Task: estimate the DD-RSH-CAM result for C2INO (space group P-1).
Answer: calculated band gap 5.66 eV

Q: What does PET-OMat-S (machine-learned potential) give for MgPtPd$_{2}$ (space group P4/mmm, tetragonal) ((001) in-plane biaxial strain of -1%) (remark: without LO-TO splitting)?
A: The highest zone-center phonon is 255 cm⁻¹.

Task: estimate the HSE06 result for CaAg$_{2}$Zn$_{2}$ (space group I4/mmm, tetragonal).
Answer: density of states within about 0.2 eV of the Fermi level 0.360 states/eV per atom, shear modulus (Hill average) 16.81 GPa, Young's modulus (Hill average) 45.73 GPa, elastic constant C11 63.39 GPa, elastic constant C12 42.48 GPa and elastic constant C13 51.73 GPa

Q: What does revTPSS give for BaSb$_{2}$O$_{6}$ (space group P4/mmm, tetragonal) ((001) in-plane biaxial strain of -2%)?
A: The density of states within about 0.2 eV of the Fermi level is 0.184 states/eV per atom.

Q: What does MACE-MPA-0 (machine-learned potential) give for Al$_{2}$In$_{2}$BiAsSb$_{2}$ (space group Fmm2, orthorhombic)?
A: The bulk modulus is 44 GPa.

Q: What does HSE06 give for LiLaOS (space group P4/nmm, tetragonal)?
A: The calculated band gap is 4.20 eV.

Q: What does PBEsol give for ScCuS$_{2}$ (space group P$\bar{4}$2$_{1}$m, tetragonal) (remark: without LO-TO splitting)?
A: The highest zone-center phonon is 366 cm⁻¹.

Q: What does SCAN give for HfZrO4 (space group Pc)?
A: The calculated band gap is 4.44 eV.

Q: What does r2SCAN give for TaW$_{2}$Nb (space group C2/m, monoclinic) (keeping the TaW$_{2}$Mo lattice)?
A: The phonon-limited resistivity at 300 K is 6.1 μΩ cm.

Q: What does AM05 give for Ca$_{2}$MgSe$_{3}$ (space group P$\bar{3}$m1, trigonal) (keeping the Ca$_{2}$MgS$_{3}$ lattice)?
A: The calculated band gap is 1.76 eV.

Q: What does PET-OMAD-S (machine-learned potential) give for Ba$_{2}$La$_{2}$Te$_{3}$S (space group Cm, monoclinic)?
A: The shear modulus (Hill average) is 22.91 GPa, the Young's modulus (Hill average) is 59.07 GPa, the highest zone-centre vibration of the computed cell is 200.3 cm⁻¹, the energy of mixing from BaLaTe2 and BaLaS2 in the R-3m structure is 9.390 meV/atom, the Poisson's ratio (Hill average) is 0.289 and the longitudinal speed of sound in a polycrystal is 3.619 km/s.

Task: estimate the PBEsol result for LuZrTi$_{2}$P$_{2}$ (space group I4mm, tetragonal).
Answer: density of states within about 0.2 eV of the Fermi level 0.721 states/eV per atom

Task: estimate the r2SCAN result for Pt$_{2}$CoAl$_{3}$ (space group P4/mmm, tetragonal) (-0.75% strain applied along the [110] axis).
Answer: mean transverse strain 0.280 %

Q: What does PBEsol give for Na$_{2}$MgH$_{4}$ (space group I4/mmm, tetragonal)?
A: The calculated band gap is 3.27 eV.

Q: What does WC give for BaSrW$_{2}$O$_{8}$ (space group I$\bar{4}$, tetragonal)?
A: The energy of mixing from BaWO4 and SrWO4 in the I41/a structure is 9.907 meV/atom.

Q: What does WC give for BaRhCoP$_{2}$ (space group I$\bar{4}$m2, tetragonal)?
A: The formation energy is -0.94 eV per atom.